Simulation summary

According to optB88-vdW, La2Au4Zn2AlGa [C222] (+1.8% shear strain between [100] and [010]) (remark: doubtful: the k-mesh, or the interpolation on it, may be too coarse) has a N(E) within ~0.2 eV of E_F of 0.662 states/eV per atom.

At the WC level, Al2 Co1 Sn1 [Cmcm] shows a N(E) within ~0.2 eV of E_F of 0.439 states/eV per atom.

According to r²SCAN-L, Ni1 Te2 [R-3m] has a N(E) within ~0.2 eV of E_F of 0.657 states/eV per atom and a ⟨v_F⟩ of 4.045 10⁵ m/s.

At the DFT-HSE06 level, Sc2SbSe [R-3m] (-3.6% biaxial strain in the (11-20) plane) shows a N(E) within ~0.2 eV of E_F of 0.383 states/eV per atom, a ⟨v_F⟩ of 6.105 10⁵ m/s, a strain energy of 30.50 meV atom⁻¹ and a mean in-plane stress σ_∥ (positive = tensile) of -6.401 GPa.

At the DFT-PBEsol level, Au1 Cu1 Fe2 O4 [P-6m2] (-2.4% biaxial strain in the (0001) plane) (remark: doubtful: it relaxed to a cell whose proportions differ from the given one's by over 8%) shows a N(E) within ~0.2 eV of E_F of 0.788 states/eV per atom, a near-E_F spin polarization of -79.20 %, a maximum local spin moment of 1.096 Bohr magnetons, a strain energy of 9.901 meV atom⁻¹ and a mean in-plane stress σ_∥ (positive = tensile) of -6.378 GPa.

According to DFT-HSE06, Ga4 N1 P3 [Pm-3m] (on the lattice of Ga4As3N) (remark: doubtful) has a N(E) within ~0.2 eV of E_F of 0.391 states/eV per atom.

At the MS0 level, Ag3 Ca4 Ge1 [R-3m] shows a N(E) within ~0.2 eV of E_F of 0.419 states/eV per atom.

According to r²SCAN+rVV10, Hf1 Mo2 Si4 Ti1 [Pmm2] (at 1.5 GPa) has a N(E) within ~0.2 eV of E_F of 0.415 states/eV per atom.